First-principles data

Compound	Symmetry	System	Functional	Remark	Result
InGaO3	R3c	(11-20) surface, 10.5 Å film	PBEsol	-	VBM depth below vacuum 7.05 eV
Pb6SnGeI16	-	sheet	HSE06	-	conduction band minimum below the vacuum level 3.57 eV
Ba2LiOsO6	Fm-3m	Sr substituting for Ba, 25% Sr	PBE	doubtful	N(E) within ~0.4 eV of E$_F$ 0.384 states/eV per atom; spin polarization P close to the Fermi level 28.99 %
ZnMg$_2$O$_3$	P$\bar{3}$m1	under +3% of biaxial strain in the (0001) plane ({111} on the underlying cubic axes)	PBE0	-	calculated largest energy gap near the Fermi level 5.372 eV; calculated E$_{LUMO}$ − E$_{HOMO}$ 5.372 eV
Ba3TaTi2O9	Cmmm	neutral Ti vacancy, 30-atom cell, from the pure elements	PBEsol	-	formation energy E$_f$ 9.88 eV
ordered In$_{0.2}$Al$_{0.8}$P$_{0.6}$As$_{0.4}$	Cm	(010) facet, 8.0 Å film	PBE	-	conduction band minimum below the vacuum level 4.15 eV
Cd3ZnS2Se2	R3m	(11-20) surface, 4.1 Å film	PBEsol	-	conduction band minimum below the vacuum level 3.78 eV
BaTeS$_2$	P$\bar{4}$2$_1$m	(100) facet, 14.4 Å film	r²SCAN	-	calculated direct gap E$_g$,dir 1.482 eV